DFT results

trigonal Bi2Mg2Yb (P-3m1), (20-21)-oriented surface | DFT-r2SCAN | surface energy: 0.62 J/m²
spinel SnInCuS4 (Imma), (211)-oriented surface | r2SCAN+rVV10 | surface energy: 0.66 J/m²